Crystal; Functional; Energy change from the start [eV]
Si: silicon with 2 N and 1 H added, in charge state +1, structure 388ba1; PBEsol; -0.96